- Ga3AlIn2N6 in P31m: PBE+D3(BJ) GaAlN2–GaInN2 mixing energy (P3m1 endmembers as reference) -17.41 meV/atom